First-principles data

Crystal, Space group, Case, Theory, Mean outward shift of the defect site's first shell of neighbours [Å], Largest shift of a host atom [Å]
β-tin-type InSb, I-4m2, "neutral Sb-on-In antisite, 32-atom cell", PBEsol, 0.014, 0.042
trigonal HfNbS₄, "P3̄m1, #164", "neutral S vacancy (VS) (next to 3 Nb), 24 atoms/cell", PBE+D3(BJ), 0.330, 0.361
CuGa5Se8, P-42m, "neutral Ga vacancy (site 2 of 2), 28-atom cell", PBEsol, -0.142, 0.147
NbWMo, P3m1, "neutral W vacancy, 27-atom cell", PBEsol, -0.036, 0.152
2H-WSe₂, "P6₃/mmc, #194", "neutral W vacancy (VW), 24 atoms/cell", rev-vdW-DF2, -0.028, 0.057
rhombohedral ordered PbS₀.₅Se₀.₅, "R3̄m, #166", "neutral Pb vacancy (VPb), 28 atoms/cell", PBEsol, 0.117, 0.176
LaIn2N3, P-3m1, "neutral La vacancy, 24-atom cell", PBEsol, 0.125, 0.134
tetragonal Ti₂TaAl₅, "P4/mmm, #123", "neutral Al vacancy (VAl) (next to 8 Al and 4 Ti), 32 atoms/cell", PBEsol, -0.017, 0.046
orthorhombic ordered Sn₀.₅Si₀.₅O₂, "C222₁, #20", "neutral Si vacancy (VSi), 24 atoms/cell", PBE, -0.270, 0.770
rhombohedral PtTe, "R3̄m, #166", "neutral Te vacancy (VTe), 28 atoms/cell", rev-vdW-DF2, -0.012, 0.206
cristobalite-type BPO4, I-4, "neutral B vacancy, 30-atom cell", PBE, 0.130, 0.199
orthorhombic RhIr₃O₈, "Cmmm, #65", "neutral Ir vacancy (VIr) (site 2 of 2), 24 atoms/cell", LDA, 0.078, 0.109
cubic Ba₂YNbO₆, "Fm3̄m, #225", "neutral antisite Y on the Ba sublattice (YBa), 30 atoms/cell", PBE, -0.118, 0.188
monoclinic Y₆ScGaN₈, "C2/m, #12", "neutral antisite Ga on the Y sublattice (GaY) (site 3 of 3), 32 atoms/cell", r2SCAN, -0.085, 0.588
trigonal MoN, "P3m1, #156", "neutral N vacancy (VN), 36 atoms/cell", PBEsol, -0.006, 0.067
cubic Al₃S₄, "Fd3̄m, #227", "neutral Al vacancy (VAl) (4-fold site), 56 atoms/cell", PBEsol, -0.005, 0.098
monoclinic ordered AlP₀.₂As₀.₈, "Cm, #8", "neutral As vacancy (VAs) (site 3 of 4), 30 atoms/cell", PBEsol, -0.295, 0.528
tetragonal ScNbSi₄, "I4/mmm, #139", "neutral Sc vacancy (VSc), 24 atoms/cell", PBEsol, -0.134, 0.137
monoclinic ordered Ge₀.₁₂₅Si₀.₈₇₅, "Pm, #6", "neutral Si vacancy (VSi) (site 3 of 7), 32 atoms/cell", r2SCAN, -0.144, 0.367
Mo2S3Se, P-3m1, "neutral Mo vacancy (next to 6 S), 36-atom cell", PBE+D3(BJ), 0.049, 0.082
hexagonal MoSeTe, "P6̄m2, #187", "neutral antisite Mo on the Se sublattice (MoSe), 24 atoms/cell", rev-vdW-DF2, -0.086, 0.086
tetragonal Mn₂As, "P4/nmm, #129", "neutral Mn vacancy (VMn) (12-fold site), 24 atoms/cell", PBEsol, -0.024, 0.089
Cs2ZrBr3I3, R3m, "neutral Zr vacancy, 36-atom cell", r2SCAN, -0.071, 1.747
trigonal HfTiVN₃, "P3m1, #156", "neutral Hf vacancy (Vac_Hf), 24 atoms/cell", r2SCAN, 0.052, 0.221